- Zn2SnO4 (Cmmm), Ni on Sn's site: r2SCAN with HSE06 band edges (remark: further charges may be stable) emission FWHM at 300 K for hole capture in charge state -1 0.42 eV
- skippenite (Bi2TeSe2) (R-3m), Te vacancy: hybrid DFT (HSE06) (2+/0) thermodynamic transition level above the valence band edge 0.85 eV, (2+/0) thermodynamic transition level below the conduction band edge 0.34 eV
- PtZrGe (Pnma, No. 62), Ag as a dilute alloying solute: DFT (r2SCAN) (remark: it replaces Pt) heat of solution ΔH$_{sol}$ at the solubility limit 0.51 eV, solute misfit volume 2.8 Å³ per solute atom
- Na4P4O8N4H4·2H2O (C2/c), (100) surface, ending in half a plane of Na2H2 over O, from the bulk band edges: hybrid DFT (HSE06) electron affinity χ 0.26 eV
- tellurium dioxide (110) (Pmc2$_1$, No. 26), O termination above TeO, from the bulk band edges: hybrid DFT (HSE06) electron affinity χ 3.45 eV
- Pd$_2$Mn (100) (Pnma, No. 62), Pd termination above MnPd: DFT (r2SCAN) on-site magnetic moment μ of the outermost Mn atoms 4.27 μ_B
- Zr$_3$Ba$_4$O$_{10}$ (001) (I4/mmm, No. 139), O termination above Ba, from the bulk band edges: DFT (r2SCAN) electron affinity χ 0.35 eV
- rutile tin dioxide (P4$_2$/mnm, No. 136), In dopant on a Sn site neighboring an O monovacancy: PBE0 association energy (> 0 is attractive) for (In$_{Sn}$-V$_{O}$)$^{+}$ formed from In$_{Sn}^{-}$ + V$_{O}^{2+}$ 1.23 eV
- Gd3CdAlS7 (P63), (11-20) surface, ending in Gd over GdS3, S, Gd and S, from the bulk band edges: DFT (r2SCAN) electron affinity χ 2.32 eV
- ZnCu$_2$GeTe$_3$S (Cm, No. 8), Cu monovacancy, optimal growth conditions for forming the defect: r2SCAN+rVV10 with HSE06 band edges formation energy at the VBM for charge state 0 0.29 eV, formation energy at the VBM for charge state -1 0.33 eV
- BaIrIn4 (Pmma), neutral Ir vacancy, Ir-rich: DFT (r2SCAN) formation enthalpy 1.24 eV
- SnTi$_9$O$_{20}$ (C2/m, No. 12), Sn–Ti antisite pair, charge: 0: DFT (r2SCAN) ΔE for site exchange of a nearby atom pair -0.07 eV
- Al$_6$Co$_5$ (011) (Immm, No. 71), Al termination above Co and Al: DFT (r2SCAN) mean of the two principal surface stresses (tension positive) 0.8 N/m
- BaY2NiO5 (Immm), (100) surface, ending in BaY2NiO5 over BaY2NiO5, from the bulk band edges: r2SCAN+U electron affinity χ 1.28 eV
- In4As3P (Pmm2), (001) surface, ending in In over 2 As, from the bulk band edges: r2SCAN+rVV10 electron affinity χ 4.61 eV
- W$_{0.143}$Mo$_{0.857}$Se$_2$ (R3m, No. 160), random mixed crystal: r2SCAN+rVV10 ΔE$_{mix}$ -0.6 meV/atom, mixing enthalpy interaction parameter -0.016 eV per shared site, mass density 7.14 g/cm³, excess volume over the linear Vegard interpolation between end members 0.0 %
- Pr$_3$NS$_3$ (001) (Pnma, No. 62), S termination above S, Pr, Pr, Pr, NS, NS, Pr, Pr, Pr, S, S, S, S and 2 Pr: DFT (r2SCAN) perpendicular relaxation of the outermost sulfur atoms away from the slab's central plane -0.13 angstrom
- lanthanum fluoride selenide (P6$_3$/mmc, No. 194), H interstitial defect: DD-RSH-CAM (+/−) thermodynamic transition level above the valence band edge 2.42 eV, (+/−) thermodynamic transition level below the conduction band edge 0.63 eV
- Ta$_9$Co$_2$S$_6$ (10$\bar{1}$0) (P$\bar{6}$2m, No. 189), Ta termination above Ta and S and, on the other side, TaS$_2$ termination above Ta: DFT (r2SCAN) average surface energy 1.18 J m⁻², half the trace of the mean surface stress tensor (tensile positive) -0.4 N/m
- β-gallium(III) oxide, Ce dopant on a Ga site, Wyck. 4i, x/a = 0.34, y/b = 0, z/c = 0.19: DD-RSH-CAM (remark: further charges may be stable) zero-phonon transition energy for hole capture by the q = 0 defect 4.25 eV, reorganization energy for hole capture by the q = 0 defect 1.26 eV, mean energy of the phonons coupled to hole capture by a centre of charge 0 75 meV, S (Huang–Rhys, lower bound) for h⁺ capture at q = 0 16.8, classical barrier ΔE$_b$ for non-radiative hole capture in the 0 charge state 1.78 eV, vertical emission energy for radiative hole capture by the 0 state 2.99 eV
- α-copper(II) iodate (100), O termination above O and O, from the bulk band edges: hybrid DFT (HSE06) electron affinity χ 4.49 eV
- BeCd$_3$Se$_4$ (P$\bar{4}$3m, No. 215), Cd monovacancy: r2SCAN+rVV10 with HSE06 band edges (remark: further charges may be stable) number of unpaired electrons in the +2 charge state 0.00, number of unpaired electrons in the 0 charge state 0.00, number of unpaired electrons in the -1 charge state 1, number of unpaired electrons in the -2 charge state 0.00
- NdNaO$_2$ (100) (I4$_1$/amd, No. 141), NdNaO2 termination above NdNaO2, from the bulk band edges: DFT (r2SCAN) (remark: 4f levels left out) ionization energy 4.52 eV
- Mg$_6$GeO$_8$ (Fm$\bar{3}$m, No. 225), Cl dopant on an O site, reduced coordinates (0.23, 0, 0), position 24e: hybrid DFT (HSE06) (remark: further charges may be stable) (+/−) thermodynamic transition level above the valence band edge 5.10 eV, (+/−) thermodynamic transition level below the conduction band edge 1.08 eV